HSE06 ΔSCF predicts that a Si atom (bonded to 3 Si at 2.37 to 2.44 Å; 3.2 Å from the defect's centre; 0.8 Å into the Si from the interface) at an O vacancy with added H (charge -1; 2.1 Å into the amorphous Si4O5N2 from the interface) in a stack of Si4O5N2 film on the Si(001) substrate (remark: atoms' shifts narrowly missed their lab check; one small model of the interface; the frozen core made Si's shifts 12% too large in test molecules) has a XPS binding-energy shift of Si 2p from the same atom's defect-free value of -2.41 eV.
HSE06 ΔSCF predicts that a Si atom (bonded to 1 F at 1.60 Å and 3 Si at 2.34 to 2.36 Å; bonded to the added F; 0.8 Å into the Si0.75Ge0.25 from the interface) at a Si dangling bond (backed by three Si, a centre of the Pb family) with added F (charge 0; 0.1 Å into the Si0.75Ge0.25 from the interface) in a stack of SiO2 on strained Si0.75Ge0.25(110) lattice-matched in plane to Si (remark: atoms' shifts narrowly missed their lab check; one small model of the interface; the frozen core made Si's shifts 12% too large in test molecules) has a XPS binding-energy shift of Si 2p from the same atom's defect-free value of 1.03 eV.
PBEsol ΔSCF on HSE06 geometries predicts that a Si atom (bonded to 3 N at 1.71 to 1.75 Å; 1.8 Å from the defect's centre; 1.6 Å into the amorphous Si3N4 from the interface at the metal face (0001) of Al0.25Ga0.75N) at an N vacancy (charge +1; 1.2 Å into the amorphous Si3N4 from the interface at the metal face (0001) of Al0.25Ga0.75N) in a stack of Si3N4 on polar-face Al0.25Ga0.75N (remark: atoms' shifts narrowly missed their lab check; one small model of the interface; the frozen core made Si's shifts 12% too large in test molecules) has a XPS binding-energy shift of Si 2p from the same atom's defect-free value of 0.46 eV, a Si 2p chemical shift due to initial-state effects, relative to the same atom in the defect-free system of 1.04 eV and a final-state contribution to the Si 2p core-level shift relative to the same atom without the defect of -0.58 eV.
r²SCAN ΔSCF gives the B–B complex (BC–BC) in 4H-silicon carbide (space group P63mc) (4H polytype, charge 0, on the C site with 4 Si at 1.89 Å, atom: Si with 2 C at 1.84 to 1.85 Å and 2 B at 1.97 to 1.98 Å, 2.0 Å from the defect) (remark: such values missed their lab check; the frozen core may make Si's shifts 10 to 20% too large) a Si 2p XPS chemical shift vs. the equivalent site in the defect-free crystal of -0.75 eV, a Si 2p core-level binding energy shift relative to the average over Si sites in the perfect crystal of -0.73 eV, an initial-state term of ΔE_B(Si 2p) (defective minus perfect crystal, same site) of -0.33 eV and a screening contribution to the Si 2p binding-energy shift with respect to the corresponding site in the pristine crystal of -0.42 eV.
HSE06 ΔSCF predicts that a Si atom (bonded to 4 N at 1.70 to 1.87 Å; 3.1 Å from the defect's centre; 2.3 Å into the amorphous Si3N4 from the interface at the Ga face (0001) of GaN) at an N dangling bond (backed by two Si) (charge +1; 3.6 Å into the amorphous Si3N4 from the interface at the Ga face (0001) of GaN) in a stack of Si3N4 on polar-face GaN (remark: atoms' shifts narrowly missed their lab check; one small model of the interface; the frozen core made Si's shifts 12% too large in test molecules) has a Si 2p CLS vs. mean BE inside defect-free a-Si3N4 of 0.58 eV.
r²SCAN ΔSCF on HSE06 geometries predicts that a Si atom (bonded to 3 C at 1.94 to 1.96 Å and 1 Si at 2.59 Å; 1.6 Å from the defect's centre; 0.5 Å into the 4H-SiC from the interface at the Si face (0001) of 4H-SiC) at an O vacancy with added F (charge -1; 0.8 Å into the amorphous SiO2 from the interface at the Si face (0001) of 4H-SiC) in a stack of SiO2 on the polar faces of 4H-SiC (remark: atoms' shifts narrowly missed their lab check; one small model of the interface; the passivant doesn't stay bonded at the defect; the frozen core made Si's shifts 12% too large in test molecules) has a XPS binding-energy shift of Si 2p from the same atom's defect-free value of -1.01 eV.
r²SCAN ΔSCF on HSE06 geometries gives a Si atom (bonded to 1 H at 1.48 Å, 2 Si at 2.34 to 2.36 Å and 1 Ge at 2.39 Å; bonded to the added H; 1.5 Å into the Si0.75Ge0.25 from the Si0.75Ge0.25/SiO2 interface at the channel's upper face) at a Si vacancy with added 3 H (charge 0; spin moment 1 μB; 2.9 Å into the Si0.75Ge0.25 from the Si0.75Ge0.25/SiO2 interface at the channel's upper face) in a stack of HfO2/SiO2 on Si0.75Ge0.25(001) strained to Si (remark: atoms' shifts narrowly missed their lab check; one small model of the interface; the alloy is an ordered stand-in; the mean of any spin-split line; the frozen core made Si's shifts 12% too large in test molecules) a XPS binding-energy shift of Si 2p from the same atom's defect-free value of -0.06 eV.
r²SCAN ΔSCF on HSE06 geometries predicts that a Si atom (bonded to 3 O at 1.62 to 1.65 Å and 1 C at 1.83 Å; bonded to the added C; 3.2 Å into the amorphous SiO2 from the interface) at a Si dangling bond (backed by three O) with added CH3 (charge 0; 2.8 Å into the amorphous SiO2 from the interface) in a stack of SiO2 on Si(001) (remark: atoms' shifts narrowly missed their lab check; one small model of the interface; the frozen core made Si's shifts 12% too large in test molecules; includes this model's interface dipole) has a Si 2p core-level shift relative to the mean binding energy inside defect-free Si of 3.14 eV.
r²SCAN ΔSCF on HSE06 geometries gives a Si atom (bonded to 3 Si at 2.33 to 2.35 Å and 1 Ge at 2.39 Å; 3.2 Å from the defect's centre; 6.3 Å into the Si0.5Ge0.5 from the interface) at interstitial H (charge +1; 8.3 Å into the Si0.5Ge0.5 from the interface) in a stack of heteroepitaxial Si0.5Ge0.5 on Si(001) constrained to the substrate's in-plane lattice constant (remark: atoms' shifts narrowly missed their lab check; one small model of the interface; the frozen core made Si's shifts 12% too large in test molecules) a Si 2p BE shift (reference: mean line position inside defect-free Si0.5Ge0.5) of 0.31 eV.
PBEsol ΔSCF on r²SCAN geometries predicts that Si on Hf's site next to Si on Hf's site in HfSiO4 (space group I41/amd) (charge -2, atom: Si with 3 O at 1.70 to 1.77 Å and 1 Si at 2.36 Å, part of the defect) (remark: such values missed their lab check; the frozen core may make Si's shifts 10 to 20% too large) has a Si 2p core-level shift (CLS) referenced to the ideal bulk crystal of -0.49 eV.
PBEsol ΔSCF on HSE06 geometries predicts that a Si atom (bonded to 4 O at 1.59 to 1.68 Å; 2.8 Å from the defect's centre; 3.6 Å into the amorphous SiO2 from the interface) at an O vacancy (charge +2; 2.9 Å into the amorphous SiO2 from the interface) in a stack of SiO2 on InGaZnO4 (both amorphous, model 2) (remark: atoms' shifts narrowly missed their lab check; one small model of the interface; includes a wider rearrangement of the stack; atoms move off their sites; the frozen core made Si's shifts 12% too large in test molecules) has a XPS binding-energy shift of Si 2p from the same atom's defect-free value of 0.56 eV, a Si 2p chemical shift due to initial-state effects, relative to the same atom in the defect-free system of 0.60 eV and a final-state contribution to the Si 2p core-level shift relative to the same atom without the defect of -0.04 eV.
HSE06 ΔSCF gives a Si atom (bonded to 4 O at 1.58 to 1.65 Å; 3.3 Å from the defect's centre; 0.7 Å into the amorphous SiO2 from the interface) at interstitial H (charge -1; 0.5 Å into the amorphous SiO2 from the interface) in a stack of amorphous Hf0.5Zr0.5O2 film on amorphous SiO2 (remark: atoms' shifts narrowly missed their lab check; one small model of the interface; includes a wider rearrangement of the stack; the frozen core made Si's shifts 12% too large in test molecules) a Si 2p CLS vs. mean BE inside defect-free a-SiO2 of -0.71 eV.
r²SCAN ΔSCF on HSE06 geometries gives an added Si atom (bonded to 3 N at 1.85 to 1.93 Å; 0.6 Å into the GaN from the interface at the Ga face (0001) of GaN) at a Ga dangling bond (backed by three N) with Si in place of the Ga (charge 0; 0.6 Å into the GaN from the interface at the Ga face (0001) of GaN) in a stack of SiO2 on polar-face GaN (remark: atoms' shifts narrowly missed their lab check; one small model of the interface; the frozen core made Si's shifts 12% too large in test molecules; includes this model's interface dipole) a Si 2p CLS vs. mean BE inside defect-free a-SiO2 of -2.76 eV.
r²SCAN ΔSCF on HSE06 geometries predicts that a Si atom (bonded to 1 O at 1.63 Å and 3 Si at 2.35 to 2.43 Å; 3.5 Å from the defect's centre; 0.7 Å into the Si from the interface) at an O vacancy with added 2 H (charge +2; 1.0 Å into the amorphous Al2O3 from the interface) in a stack of Al2O3 film on the Si(001) substrate (remark: atoms' shifts narrowly missed their lab check; one small model of the interface; includes a wider rearrangement of the stack; the passivant doesn't stay bonded at the defect; the frozen core made Si's shifts 12% too large in test molecules) has a Si 2p core-level shift relative to the mean binding energy inside defect-free Si of 0.89 eV.
r²SCAN ΔSCF on HSE06 geometries gives a Si atom (bonded to 5 O at 1.61 to 1.96 Å; 1.3 Å into the amorphous SiO2 from the interface) in a stack of a-SiO2 on rutile SnO2(101) (remark: atoms' shifts narrowly missed their lab check; one small model of the interface; the frozen core made Si's shifts 12% too large in test molecules) a Si 2p CLS vs. mean BE inside a-SiO2 of 0.16 eV.
HSE06 ΔSCF predicts that a Si atom (bonded to 4 O at 1.60 to 1.68 Å; 2.2 Å from the defect's centre; 1.0 Å into the amorphous SiO2 from the SiO2/Hf0.5Zr0.5O2 interface nearest the channel's lower face) at interstitial H (charge +1; 1.0 Å into the amorphous Hf0.5Zr0.5O2 from the SiO2/Hf0.5Zr0.5O2 interface nearest the channel's lower face) in a stack of Hf0.5Zr0.5O2/SiO2 on Si(001) (remark: atoms' shifts narrowly missed their lab check; one small model of the interface; the frozen core made Si's shifts 12% too large in test molecules; includes this model's interface dipole) has a Si 2p core-level shift relative to the mean binding energy inside defect-free Si of 4.99 eV.
HSE06 ΔSCF on r²SCAN geometries predicts that the Al–Si complex (AlHf–SiHf) in ordered Hf0.5Zr0.5O2 (space group Pc) (polar orthorhombic phase, Hf and Zr in alternate (001) planes, charge -1, atom: Si with 4 O at 1.64 to 1.69 Å, part of the defect) (remark: such values missed their lab check; the frozen core may make Si's shifts 10 to 20% too large) has a Si 2p core-level binding energy shift relative to substitutional Si on the Hf site in charge state 0 of -0.47 eV.
PBEsol ΔSCF on r²SCAN geometries gives the N–Si complex (NB–SiB) in h-boron nitride (space group P63/mmc) (at the measured lattice, charge +1, atom: Si with 4 N at 1.66 to 1.94 Å, part of the defect) (remark: such values missed their lab check; the frozen core may make Si's shifts 10 to 20% too large) a Si 2p core-level binding energy shift relative to substitutional Si on the B site in charge state +1 of 0.09 eV.
HSE06 ΔSCF on r²SCAN geometries gives the Ge–Si complex (GeY–SiY) in cubic yttrium oxide (charge -2, on the Y site with 6 O at 2.25 to 2.33 Å, atom: Si with 3 O at 1.65 to 1.70 Å and 1 Ge at 2.58 Å, part of the defect) (remark: such values missed their lab check; the frozen core may make Si's shifts 10 to 20% too large) a Si 2p core-level binding energy shift relative to substitutional Si on the Y site in charge state +1 of -1.85 eV.
PBEsol ΔSCF on HSE06 geometries gives a Si atom (bonded to 4 N at 1.66 to 1.85 Å; 2.8 Å from the defect's centre; 4.5 Å into the amorphous Si3N4 from the other interface) at a Si dangling bond (backed by three N) with Sb in place of the Si (charge +1; spin moment 1 μB; 6.7 Å into the amorphous Si3N4 from the interface) in a stack of Si3N4 capped with SiO2 (remark: atoms' shifts narrowly missed their lab check; one small model of the interface; the mean of any spin-split line; the frozen core made Si's shifts 12% too large in test molecules) a Si 2p CLS vs. mean BE inside defect-free a-Si3N4 of 0.22 eV.
HSE06 ΔSCF gives a Si atom (bonded to 3 Si at 2.35 to 2.37 Å and 1 Ge at 2.40 Å; 2.4 Å from the defect's centre; 7.6 Å into the Si0.75Ge0.25 from the other interface) at interstitial H (charge -1; 7.7 Å into the Si0.75Ge0.25 from the interface) in a stack of coherently strained Si on Si0.75Ge0.25(001) (remark: atoms' shifts narrowly missed their lab check; one small model of the interface; the frozen core made Si's shifts 12% too large in test molecules) a XPS binding-energy shift of Si 2p from the same atom's defect-free value of -0.33 eV.
HSE06 ΔSCF predicts that a Si atom (bonded to 2 O at 1.63 to 1.64 Å and 2 Si at 2.32 to 2.36 Å; 5.8 Å from the defect's centre; 0.5 Å into the Si from the Si/SiO2 interface at the channel's upper face) at interstitial H (charge -1; 2.8 Å into the amorphous SiO2 from the Si/SiO2 interface at the channel's upper face) in a stack of Si(001)/SiO2/ZrO2 stack (remark: atoms' shifts narrowly missed their lab check; one small model of the interface; atoms move off their sites; the frozen core made Si's shifts 12% too large in test molecules) has a Si 2p core-level shift relative to the mean binding energy inside defect-free Si of 1.59 eV.
HSE06 ΔSCF gives a Si atom (bonded to 1 O at 1.67 Å, 1 N at 1.71 Å and 2 Si at 2.30 to 2.32 Å; bonded to the added N; 0.7 Å into the Si from the Si/SiO2 interface at the channel's upper face) at a Si dangling bond (backed by two Si and one O) with added NH2 (charge 0; 0.2 Å into the amorphous SiO2 from the Si/SiO2 interface at the channel's upper face) in a stack of Si(001)/SiO2/HfO2 stack (remark: atoms' shifts narrowly missed their lab check; one small model of the interface; the frozen core made Si's shifts 12% too large in test molecules) a XPS binding-energy shift of Si 2p from the same atom's defect-free value of 0.14 eV.
HSE06 ΔSCF predicts that a Si atom (bonded to 1 N at 1.83 Å and 3 Si at 2.34 to 2.47 Å; bonded to the added N; 1.7 Å into the Si from the interface) at a Si dangling bond (backed by three Si) with N in place of the Si (charge 0; 1.0 Å into the Si from the interface) in a stack of HfO2 film on the Si(001) substrate (remark: atoms' shifts narrowly missed their lab check; one small model of the interface; the frozen core made Si's shifts 12% too large in test molecules) has a XPS binding-energy shift of Si 2p from the same atom's defect-free value of 0.98 eV.
PBEsol ΔSCF on r²SCAN geometries predicts that a Si atom (bonded to 4 O at 1.57 to 1.67 Å; 3.0 Å from the defect's centre; 4.5 Å into the amorphous SiO2 from the electrode's outer plane) at Mg on Si's site (3.2 Å into the amorphous SiO2 from the electrode's outer plane) in a stack of amorphous SiO2 layer between (110)-oriented molybdenum electrodes with an additional 1.8 oxygen atoms per square nanometre (remark: atoms' shifts narrowly missed their lab check; one small model of the interface; the stack has a lower, rebuilt form; includes a wider rearrangement of the stack; the shift's zero is unsure by a few tenths of an eV; the frozen core made Si's shifts 12% too large in test molecules) has a shift in the silicon 2p core-electron binding energy from its mean between 3 and 5.5 Å from the metal in defect-free amorphous SiO2 of -0.47 eV, a Si 2p initial-state BE shift relative to the average for atoms between 3 and 5.5 Å from the metal in pristine amorphous SiO2 of -0.54 eV and a final-state contribution to the Si 2p core-level shift relative to the average line 3 to 5.5 Å from the metal in defect-free amorphous SiO2 of 0.07 eV.
PBEsol ΔSCF on r²SCAN geometries predicts that Si on As's site next to interstitial Li in zinc-blende GaAs (space group F-43m) (charge 0, atom: Si with 4 Ga at 2.38 to 2.42 Å and 1 Li at 2.46 Å, part of the defect) (remark: such values missed their lab check; one k-point can split like atoms by about 0.3 eV; the frozen core may make Si's shifts 10 to 20% too large; less sure, as charge may have moved towards the hole) has a Si 2p core-level binding energy shift relative to substitutional Si on the Ga site in charge state +1 of -2.30 eV.
HSE06 ΔSCF predicts that a Si atom (bonded to 4 N at 1.66 to 1.82 Å; 2.3 Å from the defect's centre; 4.6 Å into the amorphous Si3N4 from the interface) at interstitial H (charge +1; 3.3 Å into the amorphous Si3N4 from the interface) in a stack of Si3N4 film on the Si(111) substrate (remark: atoms' shifts narrowly missed their lab check; one small model of the interface; the frozen core made Si's shifts 12% too large in test molecules) has a XPS binding-energy shift of Si 2p from the same atom's defect-free value of 1.13 eV.
r²SCAN ΔSCF on HSE06 geometries predicts that a Si atom (bonded to 4 N at 1.69 to 1.89 Å; 2.8 Å from the defect's centre; 0.9 Å into the amorphous Si2N2O from the interface) at an N vacancy (charge +1; 3.2 Å into the amorphous Si2N2O from the interface) in a stack of Si2N2O film on the Si(001) substrate (remark: atoms' shifts narrowly missed their lab check; one small model of the interface; the frozen core made Si's shifts 12% too large in test molecules; includes this model's interface dipole) has a Si 2p core-level shift relative to the mean binding energy inside defect-free Si of 3.24 eV.
r²SCAN ΔSCF on HSE06 geometries predicts that a Si atom (bonded to 4 O at 1.60 to 1.62 Å; 4.4 Å into the amorphous SiO2 from the interface) in a stack of SiO2 on diamond(111) (remark: atoms' shifts narrowly missed their lab check; one small model of the interface; the frozen core made Si's shifts 12% too large in test molecules) has a Si 2p CLS vs. mean BE inside a-SiO2 of -0.15 eV.
HSE06 ΔSCF on r²SCAN geometries gives a Pt atom occupying a Si lattice site (PtSi) in β-silicon nitride (charge -2, atom: Si with 4 N at 1.69 to 1.80 Å and 1 Pt at 2.42 Å, 2.4 Å from the defect) (remark: such values missed their lab check; the ground state's spin is unsure; the frozen core may make Si's shifts 10 to 20% too large) a Si 2p core-level shift (CLS) referenced to the ideal bulk crystal of -1.57 eV.
r²SCAN ΔSCF predicts that Pd on Si's site in zinc-blende SiGe (space group F-43m) (an ordered alloy, charge -2, atom: Si with 4 Ge at 2.35 to 2.41 Å, 4.0 Å from the defect) (remark: such values missed their lab check; the ground state's spin is unsure; one k-point can split like atoms by about 0.3 eV; the frozen core may make Si's shifts 10 to 20% too large) has a Si 2p core-level shift (CLS) referenced to the ideal bulk crystal of -0.70 eV, an initial-state component of the silicon 2p XPS chemical shift, referenced to the defect-free host of -0.68 eV and a final-state term of the Si 2p CLS (referenced to the defect-free bulk) of -0.02 eV.